Calculated properties

- previously adsorbate-free (110) face of rutile-structure GeO2 loaded with 2.8 HBr per square nanometer, cell area 1.07 nm²: HSE06//r2SCAN+rVV10 (remark: sensitive to the slab's thickness) shift of the vacuum level from the unmodified surface, relative to the potential deep in the slab -0.31 eV
- rearranged form of fluorinated α-Al2O3(1-102), with terminal F and bridging F, after replacing 3.3 O per nm² by 2 F each, cell area 1.22 nm²: HSE06//r2SCAN+rVV10 (remark: a rebuilt layer, which a real surface needn't reach) shift of the vacuum level from the unmodified surface, relative to the potential deep in the slab 0.49 eV
- H-passivated 4H-SiC(000-1), one H per surface C, after H→Br exchange of 6.1 atoms per nm², cell area 0.98 nm²: HSE06//r2SCAN+rVV10 (remark: on the hexagonally stacked one of this polytype's two terraces; r2SCAN+rVV10 missed its lab check on level shifts) shift of the vacuum level from the unmodified surface, relative to the potential deep in the slab 1.67 eV
- initially clean InP(110) after adsorption of 2.0 O atoms per nm², cell area 1.47 nm²: rev-vdW-DF2//r2SCAN+rVV10 (remark: a rebuilt layer, which a real surface needn't reach; r2SCAN+rVV10 missed its lab check on level shifts) shift of the vacuum level from the unmodified surface, relative to the potential deep in the slab 0.01 eV
- partially Br-substituted Ge(100)-(2×1):H (one H per dimer atom, 3.1 H nm⁻² exchanged for Br), cell area 1.28 nm²: RPBE//r2SCAN+rVV10 (remark: r2SCAN+rVV10 missed its lab check on level shifts) shift of the vacuum level from the unmodified surface, relative to the potential deep in the slab 0.87 eV
- hydroxyl-covered MgO(111) with a starting bridging OH coverage of 13.1 nm⁻², after HCl adsorption to 2.2 nm⁻², cell area 0.92 nm²: r2SCAN+rVV10 shift of the vacuum level from the unmodified surface, relative to the potential deep in the slab 2.63 eV
- F-substituted (4.1 N per nm², 3 F per N removed) GaN(10-10) with one F atop each top Ga and one H atop each top N, cell area 0.99 nm²: RPBE//r2SCAN+rVV10 shift of the vacuum level from the unmodified surface, relative to the potential deep in the slab 1.23 eV
- hydroxylated rutile-phase SnO2(110) with 4.7 and 4.7 nm⁻² of terminal and bridging OH respectively, after substituting Br for 0.8 nm⁻² of OH, cell area 1.29 nm²: HSE06//r2SCAN+rVV10 (remark: sensitive to the slab's thickness) shift of the vacuum level from the unmodified surface, relative to the potential deep in the slab 0.18 eV
- hydroxylated monoclinic ZrO2(001), with 7.5 bridging OH per nm², after replacing 1.9 OH per nm² by Br, 1.07 nm² cell: RPBE//r2SCAN+rVV10 shift of the vacuum level from the unmodified surface, relative to the potential deep in the slab 0.62 eV
- TiO2-terminated tetragonal SrTiO3(001), initially bare, with 5.0 O per nm² each replaced by 2 Cl, cell area 1.21 nm²: rev-vdW-DF2//r2SCAN+rVV10 (remark: a rebuilt layer, which a real surface needn't reach) shift of the vacuum level from the unmodified surface, relative to the potential deep in the slab 0.79 eV
- fluorinated β-Ga2O3(010) in a reconstructed form, with terminal F and bridging F, after 2.2 O nm⁻² were each exchanged for 2 F, cell area 1.37 nm²: HSE06//r2SCAN+rVV10 (remark: a rebuilt layer, which a real surface needn't reach) shift of the vacuum level from the unmodified surface, relative to the potential deep in the slab -0.19 eV
- Si(111)-(2×2) with adatoms and rest atoms, originally bare, with an adsorbed HBr density of 3.9 nm⁻², cell area 1.53 nm²: r2SCAN+rVV10 (remark: a rebuilt layer, which a real surface needn't reach; this method missed its lab check on level shifts) shift of the vacuum level from the unmodified surface, relative to the potential deep in the slab 0.30 eV
- diamond(100)-(2×1), with one H on each dimer atom, after replacing 4.0 H per nm² by F, 1.01 nm² cell: r2SCAN+rVV10 (remark: this method missed its lab check on level shifts) shift of the vacuum level from the unmodified surface, relative to the potential deep in the slab 1.21 eV
- H-terminated Si0.5Ge0.5(100)-(2×1) (one H per dimer atom) after adsorption of 13.1 O atoms/nm², cell area 1.23 nm²: HSE06//r2SCAN+rVV10 (remark: a rebuilt layer, which a real surface needn't reach; one random arrangement of the alloy; r2SCAN+rVV10 missed its lab check on level shifts) shift of the vacuum level from the unmodified surface, relative to the potential deep in the slab 0.48 eV
- initially clean GaAs(110) after adsorption of 3.0 Cl atoms per nm², cell area 1.35 nm²: r2SCAN+rVV10 (remark: a rebuilt layer, which a real surface needn't reach; this method missed its lab check on level shifts) shift of the vacuum level from the unmodified surface, relative to the potential deep in the slab 0.85 eV
- fluorinated anatase TiO2(101), with 5.2 terminal F and 5.2 bridging F per nm², after adsorbing 6.9 HF per nm², 1.16 nm² cell: HSE06//r2SCAN+rVV10 (remark: a rebuilt layer, which a real surface needn't reach) shift of the vacuum level from the unmodified surface, relative to the potential deep in the slab -0.33 eV